DFT results

At the DFT (LDA) level, Ba2SrPbSe4 (barium strontium lead selenide) in P2/m, monoclinic ((001) biaxial strain, ε = +2.25%) shows a volume per atom of 32 Å³ per atom.

At the DFT-PBEsol level, Sr2Mg2Zn3AgSi4 in Cm, monoclinic shows a volume per atom of 20 Å³ per atom.

According to TM, intermetallic MgPtCu2 in P4/mmm, tetragonal has a formation energy per atom of -0.3 eV atom⁻¹.

According to DFT-PBEsol, ordered Mg0.75Cd0.25O in P-43m, cubic (remark: without LO-TO splitting) has a highest optical phonon frequency at Γ of 520 cm^-1.